DFT results

At the r2SCAN level, Zr8ON4 (space group P-4m2) shows a volume of 14.9 Å³/atom.
At the r2SCAN level, the (001) face of Hf1 Mo1 N1 (space group P4/nmm) shows a surface energy of 1.57 J/m2.
At the r2SCAN level, Ag1 P1 S3 (space group C2/m) shows a density of 3.51 g/cm³, an energy above competing phases of 6 meV/atom and a cohesive energy of 3.26 eV/atom.
At the HSE06 level, stannite-type Cu2HgGeS4 shows a net moment of 0.00 μB/atom.